Relaxed structures from a DFT study of C on Si's site next to Zn on Si's site in Si (Fd-3m)

They can include metastable forms and reference structures, such as a clean host or a free molecule. Learned potentials proposed many of the starting structures, and made any amorphous part.

A periodic cell (CSi254Zn, charge -1, net moment 1 μB), relaxed in r2SCAN:
256
Lattice="-10.8885 10.8885 10.8885 10.8885 -10.8885 10.8885 10.8885 10.8885 -10.8885" pbc="T T T"
Si 9.616 9.611 -9.517
Si 8.177 10.887 -8.166
Si 10.867 8.16 -8.138
Si 14.964 6.808 -6.798
Si 6.809 9.528 -6.806
Si 10.913 10.855 -5.492
Si 5.435 5.435 -5.432
Si 10.879 5.446 -5.444
Si 16.329 5.445 -5.446
Si 8.162 8.161 -5.442
Si 5.448 10.887 -5.445
Si 4.073 4.076 -4.064
Si 9.519 4.082 -4.079
Si 14.969 4.084 -4.084
Si 6.799 6.803 -4.08
Si 12.252 6.819 -4.103
Si 4.084 9.525 -4.08
Si 9.534 9.533 -4.101
Si 6.84 12.252 -4.119
Si 4.086 14.977 -4.082
Si 5.382 2.709 -2.656
Si 10.885 2.722 -2.721
Si 16.33 2.723 -2.722
Si 2.71 5.414 -2.687
Si 8.152 5.438 -2.714
Si 13.605 5.452 -2.732
Si 5.437 8.157 -2.715
Si 10.884 8.167 -2.732
Si 2.723 10.888 -2.722
Si 8.169 10.883 -2.732
Si 5.465 13.61 -2.743
Si 2.722 16.341 -2.714
Si 9.524 1.362 -1.358
Si 14.972 1.36 -1.359
Si 12.25 4.087 -1.365
Si 4.075 6.792 -1.352
Si 9.522 6.804 -1.365
Si 1.362 9.527 -1.359
Si 6.803 9.525 -1.365
Si 4.094 12.252 -1.372
Si 1.359 14.974 -1.358
Si 3.986 1.362 -1.262
Si 1.355 4.04 -1.311
Si 6.787 4.076 -1.349
Si 5.415 0.004 0.033
Si 16.337 0.004 0.005
Si 8.161 2.72 0.006
Si 13.609 2.724 0
Si 5.383 5.386 0.016
Si 10.887 5.446 -0.002
Si 8.145 8.148 0
Si 2.717 8.161 0.005
Si 5.444 10.887 -0.002
Si 10.884 10.884 -0.006
Si 2.726 13.611 -0.004
Si 0.001 16.338 0.006
Si 0.172 0.253 0.187
Si 2.468 2.549 0.187
C 1.24 1.481 1.24
Si 9.525 -1.358 1.363
Si 14.973 -1.361 1.362
Si 4.057 -1.335 1.401
Si 6.794 1.374 1.373
Si 12.248 1.362 1.363
Si 17.705 1.364 1.361
Si -1.319 4.04 1.355
Si 3.999 3.993 1.372
Si 9.526 4.088 1.362
Si 14.972 4.085 1.361
Si 1.357 6.794 1.361
Si 6.773 6.774 1.36
Si 12.25 6.809 1.359
Si -1.364 9.527 1.361
Si 4.082 9.525 1.362
Si 9.517 9.518 1.357
Si 6.807 12.249 1.358
Si 1.36 12.251 1.363
Si 4.08 14.973 1.363
Si 1.347 17.705 1.373
Zn 2.439 0.282 2.511
Si 0.175 2.547 2.469
Si 5.422 -2.7 2.735
Si 16.335 -2.722 2.726
Si 8.16 0.004 2.722
Si 13.61 -0.002 2.726
Si 5.45 2.743 2.75
Si 10.888 2.73 2.728
Si 16.337 2.722 2.719
Si -2.693 5.415 2.712
Si 2.723 5.433 2.723
Si 13.611 5.448 2.723
Si 8.177 5.461 2.726
Si 0 8.161 2.719
Si 5.443 8.163 2.726
Si 10.893 8.175 2.723
Si 2.723 10.889 2.726
Si 8.167 10.887 2.722
Si -0.009 13.61 2.728
Si 5.444 13.611 2.72
Si 2.717 16.338 2.722
Si 1.39 -1.341 3.976
Si 4.062 1.332 3.976
Si -1.266 1.352 3.99
Si 1.37 3.987 3.99
Si 9.527 -4.082 4.084
Si 14.972 -4.087 4.087
Si 6.802 -1.354 4.09
Si 12.25 -1.367 4.089
Si 9.525 1.366 4.084
Si 14.974 1.363 4.084
Si -4.068 4.077 4.078
Si 6.822 4.106 4.079
Si 12.248 4.098 4.096
Si -1.356 6.79 4.078
Si 4.081 6.801 4.082
Si 9.536 6.821 4.088
Si -4.083 9.524 4.087
Si 1.358 9.525 4.084
Si 6.809 9.527 4.087
Si 4.089 12.249 4.089
Si -1.377 12.251 4.096
Si 1.356 14.974 4.084
Si 6.804 14.971 4.084
Si -1.384 17.677 4.079
Si 10.888 -5.444 5.445
Si 2.696 -2.69 5.402
Si 8.165 -2.719 5.442
Si 5.411 0.025 5.402
Si 10.887 0.002 5.443
Si -2.66 2.706 5.381
Si 2.755 2.697 5.396
Si 8.164 2.731 5.445
Si 13.611 2.727 5.446
Si -5.435 5.44 5.442
Si 0.016 5.381 5.381
Si 5.449 5.448 5.446
Si -2.719 8.157 5.442
Si 2.723 8.162 5.443
Si -0.005 10.887 5.446
Si 2.719 13.612 5.443
Si 13.609 -2.733 5.455
Si 10.891 5.47 5.467
Si 8.175 8.175 5.457
Si -5.448 10.886 5.452
Si 5.454 10.889 5.455
Si -2.748 13.607 5.467
Si 9.524 -6.802 6.804
Si 6.801 -4.08 6.802
Si 12.249 -4.1 6.824
Si 4.077 -1.355 6.775
Si 9.526 -1.359 6.804
Si 1.373 1.349 6.758
Si 6.79 1.358 6.785
Si 12.249 1.363 6.805
Si -1.351 4.072 6.784
Si 4.077 4.076 6.788
Si 9.528 4.091 6.81
Si -4.085 6.806 6.81
Si 1.358 6.77 6.769
Si 6.807 6.811 6.809
Si 12.247 6.843 6.844
Si -6.81 9.531 6.815
Si -1.367 9.524 6.807
Si 4.085 9.525 6.808
Si 9.534 9.537 6.825
Si 1.359 12.249 6.805
Si 6.822 12.249 6.824
Si -4.122 12.251 6.844
Si 5.434 -2.712 8.15
Si 2.72 0.001 8.147
Si 0.014 2.708 8.14
Si 0 8.145 8.146
Si 10.877 -8.156 8.176
Si 8.16 -5.439 8.163
Si 10.887 -2.72 8.166
Si 8.158 0.005 8.156
Si 5.443 2.726 8.156
Si 10.888 2.725 8.167
Si -2.715 5.437 8.154
Si 2.727 5.441 8.156
Si 8.172 5.458 8.174
Si -5.449 8.17 8.177
Si 5.453 8.173 8.174
Si 10.901 8.228 8.233
Si -8.167 10.889 8.186
Si -2.731 10.888 8.175
Si 2.722 10.887 8.166
Si 8.196 10.9 8.201
Si 6.799 -6.8 9.524
Si 4.081 -4.077 9.519
Si 9.522 -4.077 9.524
Si 1.36 -1.358 9.516
Si 6.799 -1.359 9.519
Si -1.356 1.361 9.513
Si 4.08 1.362 9.516
Si 9.523 1.36 9.524
Si -4.081 4.087 9.523
Si 1.361 4.078 9.513
Si 6.806 4.088 9.523
Si -6.815 6.818 9.543
Si -1.365 6.803 9.523
Si 4.085 6.807 9.523
Si 9.534 6.823 9.54
Si -4.097 9.536 9.543
Si 1.358 9.516 9.516
Si 6.818 9.535 9.536
Si 9.57 -9.522 9.578
Si -9.529 9.624 9.626
Si 8.165 -8.154 10.879
Si 5.44 -5.439 10.884
Si 10.876 -5.444 10.879
Si 2.719 -2.718 10.882
Si 8.16 -2.718 10.884
Si 5.44 0.002 10.882
Si 10.886 0.001 10.888
Si -2.719 2.721 10.881
Si 2.726 2.726 10.882
Si 8.164 2.723 10.887
Si 0 5.441 10.881
Si -5.448 5.451 10.891
Si 5.462 5.465 10.889
Si -8.171 8.195 10.921
Si -2.729 8.17 10.891
Si 2.723 8.166 10.887
Si 8.224 8.227 10.905
Si -0.001 10.884 10.884
Si 6.82 -4.099 12.248
Si 4.087 -1.366 12.247
Si 1.361 1.36 12.245
Si 6.801 1.36 12.248
Si -1.363 4.085 12.247
Si 4.092 4.093 12.245
Si 1.361 6.803 12.246
Si 6.836 6.837 12.248
Si 9.522 4.084 12.251
Si -4.096 6.817 12.256
Si 5.453 -2.731 13.61
Si 2.724 -0.002 13.61
Si 8.162 -0.001 13.612
Si 0 2.722 13.61
Si 5.435 2.717 13.611
Si -2.728 5.449 13.611
Si 2.722 5.443 13.611
Si 8.149 5.433 13.614
Si -0.001 8.166 13.608
Si 4.086 -4.084 14.975
Si 1.364 -1.356 14.976
Si -1.359 1.36 14.974
Si 4.078 1.358 14.976
Si 1.362 4.081 14.974
Si 6.789 4.074 14.976
Si 2.724 -2.719 16.34
Si 0.004 0.004 16.342
Si -2.723 2.722 16.334
Si 2.717 2.718 16.342
Si 1.357 1.364 17.712

A periodic cell (CSi254Zn, charge -2), relaxed in r2SCAN:
256
Lattice="-10.8885 10.8885 10.8885 10.8885 -10.8885 10.8885 10.8885 10.8885 -10.8885" pbc="T T T"
Si 10.989 8.249 -8.181
Si 8.183 10.889 -8.165
Si 9.592 6.869 -6.823
Si 6.813 9.532 -6.809
Si 10.899 5.464 -5.456
Si 8.183 8.173 -5.453
Si 16.321 5.44 -5.436
Si 5.445 10.889 -5.445
Si 4.089 4.091 -4.087
Si 9.536 4.098 -4.092
Si 14.977 4.079 -4.075
Si 6.816 6.812 -4.092
Si 12.267 6.869 -4.149
Si 4.082 9.527 -4.082
Si 9.56 9.54 -4.116
Si 6.803 12.254 -4.08
Si 4.075 14.982 -4.072
Si 13.609 5.479 -2.758
Si 5.433 2.73 -2.725
Si 10.886 2.728 -2.725
Si 16.334 2.717 -2.711
Si 2.72 5.408 -2.687
Si 8.168 5.447 -2.724
Si 5.447 8.164 -2.725
Si 10.897 8.173 -2.74
Si 2.72 10.89 -2.721
Si 8.183 10.889 -2.74
Si 5.443 13.619 -2.717
Si 2.728 16.355 -2.7
Si 9.52 1.367 -1.362
Si 14.972 1.358 -1.355
Si 6.809 4.081 -1.365
Si 12.251 4.106 -1.382
Si 4.086 6.799 -1.359
Si 9.535 6.812 -1.373
Si 1.363 9.526 -1.355
Si 6.815 9.529 -1.371
Si 4.08 12.255 -1.359
Si 4.123 1.352 -1.344
Si 1.379 4.017 -1.297
Si 1.369 20.375 -1.344
Si 10.878 0.001 0.002
Si 16.335 -0.003 0.004
Si 8.169 2.73 0.011
Si 13.606 2.733 -0.01
Si 0.008 5.426 0.008
Si 5.443 5.435 0.001
Si 10.892 5.454 -0.002
Si 2.724 8.163 0.004
Si 8.168 8.164 -0.003
Si 5.449 10.89 -0.005
Si 2.72 13.62 0.002
Si -0.009 16.329 0.011
Si 0.101 -0.015 0.084
Si 5.363 -0.025 0.081
Si 2.736 2.62 0.084
Si 6.788 1.352 1.321
Si 1.368 17.71 1.321
Si 9.509 -1.358 1.364
Si 12.244 1.366 1.356
Si 17.701 1.357 1.366
Si -1.329 4.05 1.374
Si 4.085 4.064 1.359
Si 9.531 4.091 1.355
Si 14.971 4.084 1.361
Si 1.364 6.797 1.366
Si 6.802 6.799 1.358
Si 12.252 6.811 1.36
Si -1.363 9.527 1.361
Si 4.085 9.528 1.359
Si 9.526 9.527 1.361
Si 1.355 12.254 1.356
Si 6.803 12.255 1.364
Si 4.079 14.989 1.364
Si -1.343 20.413 1.359
Zn 3.846 -1.125 1.598
Si 1.55 1.171 1.609
Si 10.878 -2.72 2.723
Si 16.335 -2.719 2.72
Si 5.363 -2.642 2.697
Si 8.131 -0.004 2.718
Si 13.606 -0.001 2.721
Si 5.36 2.62 2.707
Si 0.051 2.67 2.719
Si 10.88 2.72 2.722
Si 16.334 2.721 2.723
Si -2.705 5.426 2.723
Si 2.72 5.426 2.723
Si 8.131 5.408 2.723
Si 13.609 5.445 2.724
Si 0 8.164 2.723
Si 5.44 8.163 2.72
Si 10.876 8.156 2.726
Si -2.724 10.889 2.724
Si 2.722 10.892 2.721
Si 8.165 10.89 2.723
Si 0.001 13.618 2.723
Si 5.441 13.62 2.723
Si -2.687 16.367 2.723
Si 2.725 16.367 2.718
C 2.598 0.123 2.846
Si 1.55 -1.113 3.894
Si 3.834 1.171 3.894
Si 4.123 -4.067 4.075
Si 9.519 -4.084 4.09
Si 14.972 -4.078 4.08
Si 6.788 -1.402 4.075
Si 12.244 -1.367 4.088
Si 9.509 1.349 4.071
Si -1.353 1.37 4.092
Si 14.969 1.362 4.084
Si 6.741 4.017 4.065
Si -4.086 4.086 4.089
Si 1.351 4.074 4.092
Si 12.244 4.081 4.083
Si -1.365 6.807 4.089
Si 4.077 6.797 4.08
Si 9.503 6.783 4.081
Si -4.086 9.529 4.089
Si 1.36 9.529 4.084
Si 6.799 9.526 4.08
Si 12.244 9.522 4.088
Si -1.36 12.254 4.083
Si 4.088 12.254 4.088
Si -4.062 14.995 4.081
Si 1.372 14.989 4.071
Si 2.736 -2.639 5.343
Si 5.36 -0.015 5.343
Si 16.334 -5.434 5.44
Si 0.051 -0.003 5.392
Si 10.88 0 5.443
Si -2.724 2.724 5.447
Si 2.724 2.67 5.392
Si 8.146 2.71 5.433
Si 13.61 2.726 5.449
Si -0.003 5.445 5.447
Si 5.436 5.426 5.436
Si 10.882 5.441 5.446
Si 2.721 8.164 5.444
Si 8.155 8.164 5.44
Si -0.005 10.888 5.449
Si -2.72 13.616 5.446
Si 2.721 13.618 5.443
Si 10.886 -5.447 5.45
Si 8.169 -2.712 5.452
Si 13.606 -2.733 5.456
Si -5.446 5.449 5.453
Si -2.728 8.167 5.453
Si -5.447 10.889 5.454
Si 5.454 10.892 5.456
Si 6.74 1.342 6.74
Si 9.536 -6.815 6.82
Si 6.809 -4.088 6.804
Si 12.251 -4.105 6.829
Si 4.085 -1.364 6.787
Si 9.531 -1.368 6.814
Si 1.351 1.369 6.797
Si 12.244 1.36 6.803
Si 4.069 4.05 6.773
Si -1.368 4.089 6.812
Si 9.512 4.074 6.797
Si -4.096 6.817 6.822
Si 1.355 6.807 6.809
Si 6.797 6.793 6.797
Si 12.242 6.804 6.813
Si -6.809 9.53 6.823
Si -1.373 9.535 6.816
Si 4.083 9.527 6.806
Si 9.518 9.521 6.801
Si 6.826 12.247 6.829
Si -4.083 12.256 6.813
Si 1.361 12.254 6.803
Si 2.72 0.001 8.149
Si 8.131 0.001 8.13
Si 5.436 2.713 8.149
Si 2.72 5.426 8.149
Si 10.899 -8.178 8.186
Si 8.168 -5.447 8.17
Si 5.443 -2.722 8.158
Si 10.892 -2.725 8.177
Si -0.003 2.724 8.167
Si 10.882 2.724 8.164
Si 8.162 5.442 8.165
Si -2.729 5.45 8.173
Si -5.453 8.174 8.197
Si -0.009 8.167 8.171
Si 5.446 8.163 8.164
Si 10.88 8.176 8.163
Si -8.163 10.884 8.201
Si -2.745 10.881 8.189
Si 2.719 10.889 8.167
Si 8.202 10.889 8.201
Si 6.816 -6.814 9.535
Si 4.086 -4.082 9.521
Si 9.535 -4.095 9.535
Si 1.364 -1.356 9.519
Si 6.802 -1.365 9.521
Si -1.365 1.366 9.529
Si 4.077 1.357 9.52
Si 9.503 1.359 9.506
Si -4.096 4.099 9.54
Si 1.355 4.086 9.529
Si 6.797 4.074 9.516
Si 12.242 4.09 9.527
Si -1.378 6.817 9.54
Si 4.08 6.795 9.517
Si 9.528 6.801 9.523
Si 1.355 9.529 9.53
Si 6.811 9.524 9.53
Si 9.592 -9.546 9.592
Si -6.841 6.854 9.576
Si -4.133 9.563 9.576
Si 8.183 -8.176 10.896
Si 5.447 -5.447 10.887
Si 2.724 -2.719 10.885
Si 8.168 -2.726 10.887
Si 0 0 10.887
Si 5.44 -0.003 10.885
Si 10.876 0.003 10.878
Si -2.728 2.73 10.889
Si 2.721 2.721 10.887
Si 8.155 2.717 10.886
Si -0.009 5.449 10.889
Si 5.446 5.441 10.885
Si -5.453 5.474 10.896
Si -2.753 8.174 10.896
Si 2.719 8.161 10.883
Si 8.175 8.167 10.889
Si -8.142 8.246 10.969
Si 6.799 1.358 12.249
Si 4.083 4.084 12.25
Si 9.518 4.079 12.243
Si 6.811 6.807 12.246
Si 4.081 9.525 12.247
Si 6.815 -4.094 12.252
Si 4.085 -1.364 12.251
Si 1.359 1.361 12.251
Si -1.373 4.094 12.257
Si 1.355 6.807 12.252
Si -4.133 6.854 12.285
Si 5.449 -2.728 13.613
Si 2.722 -0.001 13.614
Si -0.005 2.726 13.61
Si 5.454 2.733 13.614
Si 2.719 5.445 13.612
Si -2.745 5.466 13.604
Si 4.08 -4.081 14.977
Si -1.36 1.36 14.977
Si 4.088 1.366 14.976
Si -4.083 4.09 14.978
Si 1.361 4.081 14.977
Si 2.72 -2.72 16.343
Si 0.001 0 16.341
Si -2.72 2.724 16.339
Si 2.721 2.72 16.341
Si 1.372 1.349 17.711
